When an isolated sheet of Hf4S4TeSe3 is calculated with rev-vdW-DF2 (remark: doubtful: it includes the strain energy of another functional's geometry), the E_mix (reference: HfSTe and HfSSe sheets of the same type) is 1.034 meV atom⁻¹.